According to RPBE, a two-dimensional crystal of monoclinic NbS₄Sn (space group #10) (3L) has a work function of 5.63 eV.
According to DFT-PBE, a (10-11) film of Mg (about 11 Å thick) has a work function of 3.61 eV.
At the DFT (LDA) level, a (110) slab of orthorhombic GeSiZr (space group #22) (6.6 Å thick) shows a work function of 4.12 eV.
At the DFT-r2SCAN level, a (10-10) surface slab of PdTe₂ (~10 Å thick, outermost Te replaced by Se) shows a work function of 5.34 eV.
At the DFT-PBEsol level, a (11-20) slab of WC-type MoN (8.5 Å thick) shows a work function of 4.39 eV. When MoN (phase not stated) is measured, the work function is 5.33 eV (capacitor top electrode material).
At the DFT-PBEsol level, a (11-20) slab of trigonal CNbTa (space group #156) (7.8 Å thick) shows a work function of 3.60 eV.
According to DFT (LDA), a (110) surface slab of GaNi₂Zn (thickness: approx. 8 Å) has a work function of 4.79 eV.
According to DFT (LDA), a (101) slab of tetrataenite (FeNi) (6.2 Å thick) has a work function of 4.89 eV.
At the DFT-r2SCAN level, a (0001) slab of hexagonal CIn (space group #194) (5.0 Å thick) shows a work function of 4.46 eV.
At the DFT (LDA) level, the (010) surface of orthorhombic NiGe (space group Pnma) (6.9 Å film) shows a work function of 4.58 eV.
At the DFT-PBE level, a (100) slab of delta-Ni₃Sb (8.6 Å thick) shows a work function of 4.67 eV.
At the optB88-vdW level, a (001) surface slab of Si (~10 Å thick, outermost Si replaced by Ge) shows a work function of 4.30 eV.
At the optB86b-vdW level, a neutral As vacancy (next to 1 As and 4 Br) in a sheet of As₄Br₃P₃ (periodic cell with 30 atoms) (remark: doubtful) shows a work function of 5.82 eV.
According to DFT-PBE, a (11-20) slab of trigonal Al₂CNTi₄ (space group #164) (4.5 Å thick) has a work function of 3.73 eV.
According to DFT-r2SCAN, a (100) slab of monoclinic Hf₃N₆TiZr₂ (space group #12) (14.2 Å thick) has a work function of 3.24 eV.
At the DFT-PBEsol level, a (11-20) slab of hexagonal NW (space group #187) (7.1 Å thick) shows a work function of 4.59 eV. Measurements on NW (phase not stated) find a work function of 5 eV.